Computed values

Ba3(SeO3)2Br2 (space group C2/c, No. 15) / HSE06 / calculated lowest direct bandgap: 5.58 eV / calculated band gap in the presence of spin-orbit coupling: 5.56 eV
RbPoO2(OH) (space group P-1) / r²SCAN / V/N: 17.0 Å³/atom
K2InPuCl8 (space group P2/m, No. 10) / r2SCAN+rVV10 shifted to the HSE06 gap / direct-transition absorption onset at α = 1 × 10⁴ cm⁻¹: 5.16 eV / calculated energy difference ΔE (absorption onset minus band gap): 1.71 eV / direct-transition absorption onset at α = 10 × 10⁴ cm⁻¹: 6.31 eV / α_dir(589 nm): 0.00 per μm / theoretical maximum power conversion efficiency of a 0.5 μm thick solar cell from direct absorption: 0.0 %
RbHgIrCl6 (space group P312) / HSE06 / calculated bandgap energy: 3.38 eV